1. bare Rh(111), ordered monolayer of the phosphonic acid C4H11O3P (R-PO(OH)2 → RPO3* + H2, R = butyl), 4.02 molecules per nm², 1 per cell: optB88-vdW on rev-vdW-DF2 geometries (remark: not checked against measurements; noisy by about 0.05 eV) work function of the uncoated surface 5.46 eV
2. pristine Ag(111), ordered monolayer of C6H6O (R-OH → RO* + ½ H2, R = phenyl), 4.63 × 10¹⁴ molecules/cm², 2 per cell: optB88-vdW on rev-vdW-DF2 geometries (remark: not checked against measurements; noisy by about 0.05 eV) work function of the uncoated surface 4.79 eV
3. pristine Au(111), ordered monolayer of the alcohol C8H18O (R-OH → RO* + ½ H2, R = octyl), 5.49 × 10¹⁴ molecules/cm², 2 per cell: optB88-vdW on rev-vdW-DF2 geometries (remark: not checked against measurements; noisy by about 0.05 eV; without the herringbone reconstruction) work function of the uncoated surface 5.49 eV
4. bare WC(0001), ending in W, ordered monolayer of the amine C4H11N (R-NH2 → RNH2*, R = butyl), 5.47 × 10¹⁴ molecules/cm², 2 per cell: optB88-vdW on rev-vdW-DF2 geometries (remark: not checked against measurements; noisy by about 0.05 eV) work function of the uncoated surface 5.08 eV
5. theta-TaN(0001) terminated by Ta, ordered monolayer of the phosphonic acid C18H39O3P (R-PO(OH)2 → RPO3H* + ½ H2, R = octadecyl), 4.48 × 10¹⁴ molecules/cm², 1 per cell: BEEF-vdW on rev-vdW-DF2 geometries (remark: not checked against measurements) work function of the uncoated surface 5.26 eV
6. pristine Pt(111), ordered monolayer of the phosphonic acid C7H9O3P (R-PO(OH)2 → RPO3H* + ½ H2, R = benzyl), 5 × 10¹⁴ molecules/cm², 2 per cell: optB88-vdW on rev-vdW-DF2 geometries (remark: not checked against measurements; noisy by about 0.05 eV) work function of the uncoated surface 5.98 eV
7. bare RuAl(110), ordered monolayer of the carboxylic acid C7H5F9O2 (R-COOH → RCOO* + ½ H2, R = 1H,1H,2H,2H-perfluorohexyl), 3.19 molecules per nm², 2 per cell: optB88-vdW on rev-vdW-DF2 geometries (remark: not checked against measurements; r2SCAN+rVV10's magnetism here may be an artefact; noisy by about 0.05 eV) work function of the uncoated surface 4.92 eV
8. pristine Ti(0001), ordered monolayer of the phosphonic acid C8H19O3P (R-PO(OH)2 → RPO3H* + ½ H2, R = octyl), 3.37 × 10¹⁴ molecules/cm², 1 per cell: rev-vdW-DF2 (remark: not checked against measurements; r2SCAN+rVV10's magnetism here may be an artefact) work function of the uncoated surface 4.58 eV
9. pristine Al(111), ordered monolayer of the alcohol C10H5F17O (R-OH → RO* + ½ H2, R = 1H,1H,2H,2H-perfluorodecyl), 2.42 × 10¹⁴ molecules/cm², 1 per cell: optB88-vdW on rev-vdW-DF2 geometries (remark: not checked against measurements; noisy by about 0.05 eV) work function of the uncoated surface 4.21 eV
10. pristine Ir(111), ordered monolayer of the amine C8H19N (R-NH2 → RNH2*, R = octyl), 4.49 × 10¹⁴ molecules/cm², 2 per cell: rev-vdW-DF2 (remark: not checked against measurements) work function of the uncoated surface 5.79 eV
11. pristine Cu(110), ordered monolayer of the thiol C18H38S (R-SH → RS* + ½ H2, R = octadecyl), 4.46 × 10¹⁴ molecules/cm², 2 per cell: optB88-vdW on rev-vdW-DF2 geometries (remark: not checked against measurements; noisy by about 0.05 eV) work function of the uncoated surface 4.74 eV
12. pristine Pd(111), ordered monolayer of the phosphonic acid C12H27O3P (R-PO(OH)2 → RPO3H* + ½ H2, R = dodecyl), 4.36 × 10¹⁴ molecules/cm², 2 per cell: rev-vdW-DF2 (remark: not checked against measurements; r2SCAN+rVV10's magnetism here may be an artefact) work function of the uncoated surface 5.57 eV
13. bare Ta(110), ordered monolayer of the alkyne C6H10 (R-C≡CH → RCC* + ½ H2, R = butyl), 5.21 molecules per nm², 2 per cell: optB88-vdW on rev-vdW-DF2 geometries (remark: not checked against measurements; noisy by about 0.05 eV) work function of the uncoated surface 4.99 eV
14. pristine Ni(111), ordered monolayer of the amine C12H27N (R-NH2 → RNH2*, R = dodecyl), 5.5 × 10¹⁴ molecules/cm², 2 per cell: optB88-vdW on rev-vdW-DF2 geometries (remark: not checked against measurements; noisy by about 0.05 eV) work function of the uncoated surface 5.39 eV